[r2SCAN] cubic Cr4NiZnS8 [F-43m], neutral S vacancy, Wyckoff position 16e at (0.87, 0.87, 0.87), S-rich limit: unrelaxed formation energy = 3.46 eV, change of net moment = 2 μB
[r2SCAN with HSE06 band edges] cation-ordered wurtzite WZn3N4, N-on-Zn antisite, 4b lattice site, (x, y, z) = (0.25, 0.33, 0.5), host decomposition phases as chemical reservoirs: formation energy with Fermi level at valence band top (charge +3) = 3.66 eV, formation energy with Fermi level at valence band top (charge +2) = 4.56 eV, formation energy with Fermi level at valence band top (charge +1) = 5.18 eV, formation energy with Fermi level at valence band top (charge 0) = 6.50 eV, formation energy with Fermi level at valence band top (charge -1) = 8.08 eV, formation energy with Fermi level at valence band top (charge -2) = 10.37 eV